Computed values

1. the fourth transition state in the aqueous cleavage of the Si-P bond of SiF3-PH2 (a cluster model of phosphorus-doped silicon) by HF2⁻, 3 further explicit waters, etchant at 1 mol/L, associative path; at this point: Si-P breaks: ωB97M-V/SMD//B3LYP-D4 Wiberg bond order between the central Si and the leaving P 0.06, partial charge on the central Si from IAO population analysis 2.08 e, q_IAO(leaving P) 0.05 e